- YNi₄Zn₈ (C2/m), platinum-for-nickel substitution (PtNi), 1 in 8: DFT (r2SCAN) lattice constant a 9.892 Å, lattice parameter b 8.505 Å, lattice parameter c 5.037 Å, ⟨dNN⟩ (dopant site, 10-fold coordination) 2.603 Å, atomic volume change ΔΩ/Ω0 2.004 %
- Sc₈C₃Se₄O (R3̄m): DFT (r2SCAN) lattice constant a 6.981 Å, lattice parameter c 18.24 Å
- Ga3Al3P2As4 (Pm), Te substituting for As (site 4 of 4), 1 in 8: DFT (r2SCAN) lattice constant a 5.644 Å, lattice parameter b 4.007 Å, lattice parameter c 11.91 Å, ⟨dNN⟩ (dopant site, 4-fold coordination) 2.701 Å, atomic volume change ΔΩ/Ω0 2.163 %
- In₂AlN₃ (Cm), silicon-for-aluminum substitution (SiAl) (site 1 of 2), 16.7% Si: DFT (r2SCAN) lattice constant a 12.36 Å, lattice parameter b 3.370 Å, lattice parameter c 8.188 Å, ⟨dNN⟩ (dopant site, 4-fold coordination) 1.820 Å, atomic volume change ΔΩ/Ω0 -0.103 %
- famatinite (Cu₃SbS₄): DFT-PBEsol lattice constant a 5.342 Å, lattice parameter c 10.65 Å [experimental value: a = 5.38, c = 10.76 Å (famatinite)]
- Al4CO4 (Cmc21), Ta substituting for Al (site 3 of 3), 1 in 16: hybrid DFT (HSE06) lattice constant a 5.821 Å, lattice parameter b 8.528 Å, lattice parameter c 9.135 Å, ⟨dNN⟩ (dopant site, 4-fold coordination) 2.005 Å, atomic volume change ΔΩ/Ω0 1.655 %
- Sc₅Sb₃S (P6₃/mcm): DFT (r2SCAN) lattice constant a 8.456 Å, lattice parameter c 6.188 Å
- A15 Nb₃Al, chromium-for-niobium substitution (CrNb), 1 in 24: DFT (r2SCAN) lattice constant a 5.175 Å, ⟨dNN⟩ (dopant site, 14-fold coordination) 3.010 Å, atomic volume change ΔΩ/Ω0 -0.442 %
- PdSiS₂Se (C2/m): r²SCAN+rVV10 lattice constant a 14.19 Å, lattice parameter b 3.437 Å, lattice parameter c 9.353 Å
- LaY₂In₃Te₆ (C2/m), chlorine-for-tellurium substitution (ClTe) (site 2 of 2), 1 in 18: DFT (r2SCAN) lattice constant a 7.718 Å, lattice parameter b 13.36 Å, lattice parameter c 8.520 Å, ⟨dNN⟩ (dopant site, 6-fold coordination) 3.395 Å, atomic volume change ΔΩ/Ω0 -1.045 %
- cubic Laves phase LaIr₂: DFT (r2SCAN) lattice constant a 7.702 Å, ρ 15.22 g/cc, average nearest-neighbour interatomic distance 2.880 Å, avg. distance from Ir to its 6 NNs 2.723 Å [experimental value: a = 7.686 Å (C15 Cu2Mg type)]
- InAlAs₂ (Amm2), lead-for-indium substitution (PbIn) (8-fold site), 1 in 12: DFT (r2SCAN) lattice constant a 16.30 Å, lattice parameter b 5.289 Å, lattice parameter c 5.994 Å, ⟨dNN⟩ (dopant site, 8-fold coordination) 3.231 Å, atomic volume change ΔΩ/Ω0 1.457 %
- Ge4SSeTe2 (R3m): DFT-PBEsol lattice constant a 4.010 Å, lattice parameter c 40.13 Å
- SrSiO₃ (Pm3̄m), copper-for-silicon substitution (CuSi), 1 in 8: DFT (r2SCAN) lattice constant a 3.692 Å, ⟨dNN⟩ (dopant site, 6-fold coordination) 1.978 Å, atomic volume change ΔΩ/Ω0 2.832 %
- Mg₃CdSe₄ (P4̄3m), copper-for-cadmium substitution (CuCd), 1 in 8: DFT (r2SCAN) lattice constant a 5.974 Å, ⟨dNN⟩ (dopant site, 4-fold coordination) 2.454 Å, atomic volume change ΔΩ/Ω0 -0.885 %
- MgSn₂As₂, film, in (112̄0) orientation,, about 8 Å thick (on the ordered crystal's own axes): DFT-PBEsol lattice constant a 6.994 Å, lattice parameter b 8.689 Å, average nearest-neighbour interatomic distance 2.680 Å, thickness between the outermost atoms 6.315 Å